With Meep, on r2SCAN, we obtain for Os4 Ru4 Sn3 Ta4 Ti3 W12 [Cmmm] a wire grid's extinction ratio at 248 nm of 35.9 dB.
With Meep, on r2SCAN, we obtain for Ti3SnC2 MAX phase a wire grid's extinction ratio at 248 nm of 30.2 dB and a wire grid's transmittance at 248 nm of 48 %.